Computed values

When K2ZnV2O7 [P-421m] is calculated with r²SCAN+rVV10, the shear modulus μ is 21 GPa and the elastic modulus is 53 GPa.

We ran r²SCAN+rVV10 on Bi2GeS4 [R-3m] and found that its shear modulus μ is 25 GPa and its elastic modulus is 62 GPa.

When LiNiRhSb [P4/nmm] is calculated with DFT (PBEsol), the shear modulus μ is 40 GPa and the elastic modulus is 110 GPa.

We ran r²SCAN+U on Li5CuO3 [P3m1] and found that its shear modulus μ is 60 GPa and its elastic modulus is 147 GPa.

When the technetium germanide TcGe2 [I4/mmm] is calculated with DFT (PBEsol), the shear modulus μ is 94 GPa and the elastic modulus is 240 GPa.

We ran DFT (r2SCAN) on the zinc hafnium selenide ZnHf2Se4 [Fd-3m] and found that its shear modulus μ is 25 GPa and its elastic modulus is 67 GPa.

When MnCd2In4Pb2 intermetallic [P-1] is calculated with DFT (r2SCAN), the shear modulus μ is 12 GPa and the elastic modulus is 33 GPa.

When FeSeS [P213] is calculated with r²SCAN+rVV10, the shear modulus μ is 127 GPa and the elastic modulus is 295 GPa.

When BaCu2 intermetallic [P6/mmm] is calculated with r²SCAN+rVV10, the shear modulus μ is 22 GPa and the elastic modulus is 56 GPa.

We ran DFT (r2SCAN) on ThReCo intermetallic [Imma] and found that its shear modulus μ is 39 GPa and its elastic modulus is 107 GPa.

We ran DFT (PBEsol) on the sodium gallium hydride Na6GaH8 [Fm-3m] and found that its shear modulus μ is 14 GPa and its elastic modulus is 35 GPa.

When Sr2AgHg2(AsO4)3 [I41/acd] is calculated with DFT (r2SCAN), the shear modulus μ is 22 GPa and the elastic modulus is 61 GPa.

We ran r²SCAN+rVV10 on the copper rhodium telluride CuRhTe [Pnma] and found that its shear modulus μ is 34 GPa and its elastic modulus is 92 GPa.

We ran DFT (r2SCAN) on Sr6TeO6F6 [R-3] and found that its shear modulus μ is 37.9 GPa and its elastic modulus is 99 GPa.

When the erbium hafnium sulfide Er2HfS5 [Pbam] is calculated with r²SCAN+rVV10, the shear modulus μ is 51 GPa and the elastic modulus is 128 GPa.

We ran r²SCAN+rVV10 on the calcium scandium sulfide Ca2Sc6S9 [P-31m] and found that its shear modulus μ is 53 GPa and its elastic modulus is 131 GPa.

When the tin bismuth antimonide SnBi3Sb6 [P1] is calculated with r²SCAN+rVV10, the shear modulus μ is 17 GPa and the elastic modulus is 45 GPa.

When BaCdOS [P6_3mc] is calculated with DFT (r2SCAN), the shear modulus μ is 22 GPa and the elastic modulus is 59 GPa.

When the magnesium nickel oxide Mg2Ni3O5 [P2_1/m] is calculated with r²SCAN+U, the shear modulus μ is 111 GPa and the elastic modulus is 280 GPa.

When K5AlO4 [P21/c] is calculated with DFT (r2SCAN), the shear modulus μ is 17 GPa and the elastic modulus is 44 GPa.

We ran DFT (r2SCAN) on the erbium cobalt germanide ErCoGe [P-62m] and found that its shear modulus μ is 68 GPa and its elastic modulus is 166 GPa.

We ran r²SCAN+rVV10 on the potassium thallium aluminum fluoride KTl2AlF6 [Fm-3m] and found that its shear modulus μ is 9 GPa and its elastic modulus is 25 GPa.

We ran DFT (r2SCAN) on Hg2SiP2S [I-4m2] and found that its shear modulus μ is 26 GPa and its elastic modulus is 70 GPa.

When the yttrium titanium oxide YTiO3 [P-1] is calculated with r²SCAN+U, the shear modulus μ is 64 GPa and the elastic modulus is 169 GPa.

We ran DFT (r2SCAN) on Ba6IrAu [Fdd2] and found that its shear modulus μ is 6 GPa and its elastic modulus is 15 GPa.

When KNa4Ca4V4O16F [I-4] is calculated with DFT (r2SCAN), the shear modulus μ is 31 GPa and the elastic modulus is 79 GPa.

When BaSrPH [P2_1/c] is calculated with r²SCAN+rVV10, the shear modulus μ is 22 GPa and the elastic modulus is 55 GPa.

We ran DFT (r2SCAN) on Zn3Al intermetallic [R-3m] and found that its shear modulus μ is 29 GPa and its elastic modulus is 79 GPa.

When KBa3Ce3PaAs8 [R-3m] is calculated with DFT (r2SCAN), the shear modulus μ is 31 GPa and the elastic modulus is 78 GPa.

When Be3As2Se2 [I41/amd] is calculated with DFT (r2SCAN), the shear modulus μ is 57 GPa and the elastic modulus is 137 GPa.

We ran DFT (r2SCAN) on the samarium hafnium oxide Sm2Hf2O7 [Fd-3m] and found that its shear modulus μ is 102 GPa and its elastic modulus is 259 GPa.

We ran DFT (r2SCAN) on Ra2SiO4 [Pnma] and found that its shear modulus μ is 37 GPa and its elastic modulus is 95 GPa.